## BaGe2O5 in P-1
PBEsol results
remark: doubtful: two programs disagree under PBEsol
directionally averaged hole effective mass (harmonic mean): 2.500 m0

## NaBC in P63/mmc, -3% biaxial strain parallel to (0001)
r2SCAN results
softest optical mode frequency at q = 0 (negative if unstable): 164.4 cm-1

## Nb-Ni-Pt compound NbNiPt in C2/c, +4.5% biaxial strain parallel to (001)
PBEsol results
softest optical mode frequency at q = 0 (negative if unstable): 78.20 cm-1

## Pb3ZnSeTe3 in Cm, on the lattice of Cd3ZnSeTe3
PBEsol results
calculated bandgap: 0.4 eV

## Li2TlGaS4 in I-4, on the lattice of Li2TlGaSe4
HSE06 results
calculated bandgap: 2.5 eV

## GeS2 in P41212
HSE06 results
volumetric mass density: 3.100 g/cc
⟨dNN⟩: 2.205 Å
lattice parameter a: 5.939 Å
c lattice constant: 8.306 Å
mean bond length between the S site and its 2 nearest neighbours: 2.229 Å
experimental value: GeS2 (orthorhombic, Fdd2): density = 3.01 g/cm³

## vanadium manganese indium carbide (VMn3In2C2) in P3m1
PET-OMat-S (machine-learned potential) results
softest optical mode frequency at q = 0 (negative if unstable): 66.13 cm-1

## Y-Ni-Au-Zn compound YNiAuZn in R3m, +1.5% biaxial strain parallel to (0001)
r2SCAN results
remark: without LO-TO splitting
highest optical phonon frequency at Γ: 201 cm-1

## GaAlAsSb in Pmm2, at 4.5 GPa
PET-OMat-S (machine-learned potential) results
mean κ_lat (T = 300 K): 27.77 W/(m K)
lattice thermal conductivity (κxx + κyy + κzz)/3 at room temperature with one isotope per element: 28.24 W/(m K)

## NaAsS2 in C2/c
N12 results
directionally averaged hole effective mass (harmonic mean): 1.486 m0
Hill shear modulus: 13.35 GPa
VRH Young's modulus: 33.88 GPa
isotropic Poisson ratio (VRH): 0.269
longitudinal sound speed in the polycrystalline material: 3.728 km/s

## A15 Fe in Pm-3n, +2.4% biaxial strain in the (001) plane, other dimensions held
mTASK results
magnetization M: 2.9 Bohr magnetons per atom
experimental value: unstrained Fe (Im-3m): saturation moment per atom = 2.22 μB (bulk)

## TiTa2Ru in Immm
PBEsol results
mean atomic volume: 16 Å^3/atom